Within HISS, Co7Ni2 [#162] is found to have a magnetic moment per atom of 1.63 μB per atom.
Within DFT (PBEsol), Pt5Co2Sn [#139] is found to have a magnetic moment per atom of 0.57 μB per atom.
LaFe4Al8 [#139] (biaxially strained by -0.75% in the (001) plane) was studied in r²SCAN+rVV10, where its magnetic moment per atom equals 0.56 μB per atom.
ordered CuSn0.5Si0.5Cl6 [#2] was studied in hybrid DFT (HSE06), where its magnetic moment per atom equals 0.12 μB per atom.